| crystal | case | method | remark | thermochemical threshold Eth(0 K) [eV] |
|---|---|---|---|---|
| the gas-phase dissociative ionization e⁻ + TiCl3(dmp) → TiCl2(dmp) + Cl⁺ + 2 e⁻ | dmp: 3-dimethylaminopropyl | PBE0-D3(BJ)//ωB97X-D3(BJ) | not checked against measurements | 16.53 |